{"formula": "PtNi2Al3", "sg": "P-3m1", "case": "(10-10) surface, 7.2 Å film", "xc": "HSE", "remark": "doubtful: it includes the strain energy of another functional's geometry", "surface energy σ [J m-2]": 1.84}